Calculated properties

When Sr2RuAlO6 (space group Fm-3m) (+1% biaxial strain in the (001) plane) is calculated with PBEsol+DMFT (remark: not the ground state), the computed electronic band gap is 0.90 eV.

We ran DFT-r2SCAN on ordered Ge0.375Si0.625 (space group R3m) (at the lattice parameters of Sn3Si5) and found that its computed smallest direct gap is 0.485 eV.